At the PBEsol on r2SCAN geometries level, Ge on Mo's site in amorphous Mo2C (mean over sites) (remark: not checked against measurements; a learned potential made the glass; sites were chosen for an easy hop of the host's atom) shows a binding energy to a neighboring Mo vacancy (positive = attractive) of 0.11 eV.

According to DFT-r2SCAN, Li_Mo substitutional defect in amorphous Mo$_2$C (unweighted average over sites) (remark: not checked against measurements; a learned potential made the glass; only 1 site gave a value; sites were chosen for an easy hop of the host's atom) has a binding energy to a neighboring Mo vacancy (positive = attractive) of 0.40 eV, a vacancy exchange barrier with a neighboring Mo vacancy of 0.11 eV and an activation energy offset from molybdenum self-diffusion by vacancy hopping (migration energy difference minus vacancy binding energy) of -1.14 eV.